the gas-phase oxygen transfer MoCp(CO)(NO) + N2O → MoOCp(CO)(NO) + N2 by transition-state theory with Eckart tunneling on PW6B95-D3(BJ)//ωB97X-D3(BJ) (ωB97X-V for some structures) (remark: the same calculation in ωB97M-V missed its lab check on rates; overstated, as the saddle lies below the reactants; a far lower saddle may exist) → log₁₀ of the rate coefficient in cm³ molecule⁻¹ s⁻¹ at 100 °C in the high-pressure limit -15.3, log₁₀ of the rate coefficient in cm³ molecule⁻¹ s⁻¹ at 200 °C in the high-pressure limit -15.0, log₁₀ of the rate coefficient in cm³ molecule⁻¹ s⁻¹ at 300 °C in the high-pressure limit -14.8, log₁₀ of the rate coefficient in cm³ molecule⁻¹ s⁻¹ at 400 °C in the high-pressure limit -14.7
gas-phase formation of Si(OH)4 and HBr from SiBr(OH)3 and H2O by protonolysis by transition-state theory with Eckart tunneling on PBE0-D3(BJ)//ωB97X-D3(BJ) (remark: the same calculation in ωB97M-V missed its lab check on rates) → log₁₀ of the rate coefficient in cm³ molecule⁻¹ s⁻¹ at 100 °C in the high-pressure limit -21.2, log₁₀ of the rate coefficient in cm³ molecule⁻¹ s⁻¹ at 200 °C in the high-pressure limit -19.8, log₁₀ of the rate coefficient in cm³ molecule⁻¹ s⁻¹ at 300 °C in the high-pressure limit -18.8, log₁₀ of the rate coefficient in cm³ molecule⁻¹ s⁻¹ at 400 °C in the high-pressure limit -18.0
gas-phase formation of Si(OCH3)2(OH)2 and CH3OH from Si(OCH3)3(OH) and H2O by protonolysis by transition-state theory with Eckart tunneling on PW6B95-D3(BJ)//ωB97X-D3(BJ) (remark: the same calculation in ωB97M-V missed its lab check on rates) → log₁₀ of the rate coefficient in cm³ molecule⁻¹ s⁻¹ at 100 °C in the high-pressure limit -26.8, log₁₀ of the rate coefficient in cm³ molecule⁻¹ s⁻¹ at 200 °C in the high-pressure limit -24.3, log₁₀ of the rate coefficient in cm³ molecule⁻¹ s⁻¹ at 300 °C in the high-pressure limit -22.6, log₁₀ of the rate coefficient in cm³ molecule⁻¹ s⁻¹ at 400 °C in the high-pressure limit -21.3
gas-phase abstraction Ni(Me-amd)2 + H → Ni(CH3NC(CH2)NCH3)(Me-amd) + H2, Me-amd: N,N'-dimethylacetamidinate by transition-state theory with Eckart tunneling on PW6B95-D3(BJ)//ωB97X-D3(BJ) (remark: not checked against measurements) → log₁₀ of the rate coefficient in cm³ molecule⁻¹ s⁻¹ at 100 °C in the high-pressure limit -13.6, log₁₀ of the rate coefficient in cm³ molecule⁻¹ s⁻¹ at 200 °C in the high-pressure limit -13.1, log₁₀ of the rate coefficient in cm³ molecule⁻¹ s⁻¹ at 300 °C in the high-pressure limit -12.6, log₁₀ of the rate coefficient in cm³ molecule⁻¹ s⁻¹ at 400 °C in the high-pressure limit -12.3
gas-phase oxidative addition of HF to W(CO)5 to form WHF(CO)5 by transition-state theory with Eckart tunneling on PW6B95-D3(BJ)//ωB97X-D3(BJ) (remark: the same calculation in ωB97M-V missed its lab check on rates; may be far slower at low pressure) → log₁₀ of the rate coefficient in cm³ molecule⁻¹ s⁻¹ at 100 °C in the high-pressure limit -21.2, log₁₀ of the rate coefficient in cm³ molecule⁻¹ s⁻¹ at 200 °C in the high-pressure limit -19.4, log₁₀ of the rate coefficient in cm³ molecule⁻¹ s⁻¹ at 300 °C in the high-pressure limit -18.2, log₁₀ of the rate coefficient in cm³ molecule⁻¹ s⁻¹ at 400 °C in the high-pressure limit -17.3
ZrCl4 + CH3C(O)OH → Zr(CH3C(O)O)Cl3 + HCl (protonolysis, gas phase) by transition-state theory with Eckart tunneling on ωB97M-V//ωB97X-D3(BJ) (remark: this method missed its lab check on rates) → log₁₀ of the rate coefficient in cm³ molecule⁻¹ s⁻¹ at 100 °C in the high-pressure limit -14.5, log₁₀ of the rate coefficient in cm³ molecule⁻¹ s⁻¹ at 200 °C in the high-pressure limit -14.4, log₁₀ of the rate coefficient in cm³ molecule⁻¹ s⁻¹ at 300 °C in the high-pressure limit -14.4, log₁₀ of the rate coefficient in cm³ molecule⁻¹ s⁻¹ at 400 °C in the high-pressure limit -14.3
gas-phase protolysis SiH(N(CH3)2)3 + HBr → SiBr(N(CH3)2)3 + H2 by transition-state theory with Eckart tunneling on r²SCAN-D4//ωB97X-D3(BJ) (remark: the same calculation in ωB97M-V missed its lab check on rates) → log₁₀ of the rate coefficient in cm³ molecule⁻¹ s⁻¹ at 100 °C in the high-pressure limit -25.3, log₁₀ of the rate coefficient in cm³ molecule⁻¹ s⁻¹ at 200 °C in the high-pressure limit -22.7, log₁₀ of the rate coefficient in cm³ molecule⁻¹ s⁻¹ at 300 °C in the high-pressure limit -21.0, log₁₀ of the rate coefficient in cm³ molecule⁻¹ s⁻¹ at 400 °C in the high-pressure limit -19.8
gas-phase abstraction reaction of Nb(CH3)3Cl2 with OH to give Nb(CH2)(CH3)2Cl2 and H2O by transition-state theory with Eckart tunneling on PW6B95-D3(BJ)//ωB97X-D3(BJ) (remark: not checked against measurements) → log₁₀ of the rate coefficient in cm³ molecule⁻¹ s⁻¹ at 100 °C in the high-pressure limit -10.8, log₁₀ of the rate coefficient in cm³ molecule⁻¹ s⁻¹ at 200 °C in the high-pressure limit -11.1, log₁₀ of the rate coefficient in cm³ molecule⁻¹ s⁻¹ at 300 °C in the high-pressure limit -11.2, log₁₀ of the rate coefficient in cm³ molecule⁻¹ s⁻¹ at 400 °C in the high-pressure limit -11.3
gas-phase ligand-exchange reaction MoCl4 + Al(C2H5)3 → Mo(C2H5)Cl3 + Al(C2H5)2Cl by transition-state theory with Eckart tunneling on PBE0-D3(BJ)//ωB97X-D3(BJ) (ωB97X-V for some structures) (remark: not checked against measurements; in ωB97M-V at 300 °C it's limited by collisions, so only an upper bound; a far lower saddle may exist; overstated, as the saddle lies below the reactants) → log₁₀ of the rate coefficient in cm³ molecule⁻¹ s⁻¹ at 100 °C in the high-pressure limit -9.6, log₁₀ of the rate coefficient in cm³ molecule⁻¹ s⁻¹ at 200 °C in the high-pressure limit -9.5, log₁₀ of the rate coefficient in cm³ molecule⁻¹ s⁻¹ at 300 °C in the high-pressure limit -9.5, log₁₀ of the rate coefficient in cm³ molecule⁻¹ s⁻¹ at 400 °C in the high-pressure limit -9.5
gas-phase formation of TaH3Br2 and HBr from TaH2Br3 and H2 by protonolysis by transition-state theory with Eckart tunneling on r²SCAN-D4//ωB97X-D3(BJ) (remark: the same calculation in ωB97M-V missed its lab check on rates) → log₁₀ of the rate coefficient in cm³ molecule⁻¹ s⁻¹ at 100 °C in the high-pressure limit -31.9, log₁₀ of the rate coefficient in cm³ molecule⁻¹ s⁻¹ at 200 °C in the high-pressure limit -27.5, log₁₀ of the rate coefficient in cm³ molecule⁻¹ s⁻¹ at 300 °C in the high-pressure limit -24.7, log₁₀ of the rate coefficient in cm³ molecule⁻¹ s⁻¹ at 400 °C in the high-pressure limit -22.6
gas-phase formation of Al(C2H5)2Br and C2H6 from Al(C2H5)3 and HBr by protonolysis by transition-state theory with Eckart tunneling on r²SCAN-D4//ωB97X-D3(BJ) (remark: the same calculation in ωB97M-V missed its lab check on rates; overstated, as the saddle lies below the reactants) → log₁₀ of the rate coefficient in cm³ molecule⁻¹ s⁻¹ at 100 °C in the high-pressure limit -10.5, log₁₀ of the rate coefficient in cm³ molecule⁻¹ s⁻¹ at 200 °C in the high-pressure limit -11.0, log₁₀ of the rate coefficient in cm³ molecule⁻¹ s⁻¹ at 300 °C in the high-pressure limit -11.4, log₁₀ of the rate coefficient in cm³ molecule⁻¹ s⁻¹ at 400 °C in the high-pressure limit -11.6
gas-phase ligand-exchange reaction BCl(CH3)2 + Al(CH3)3 → B(CH3)3 + Al(CH3)2Cl by transition-state theory with Eckart tunneling on CCSD(T)//ωB97X-D3(BJ) (remark: not checked against measurements; overstated, as the saddle lies below the reactants) → log₁₀ of the rate coefficient in cm³ molecule⁻¹ s⁻¹ at 100 °C in the high-pressure limit -13.6, log₁₀ of the rate coefficient in cm³ molecule⁻¹ s⁻¹ at 200 °C in the high-pressure limit -13.9, log₁₀ of the rate coefficient in cm³ molecule⁻¹ s⁻¹ at 300 °C in the high-pressure limit -14.1, log₁₀ of the rate coefficient in cm³ molecule⁻¹ s⁻¹ at 400 °C in the high-pressure limit -14.1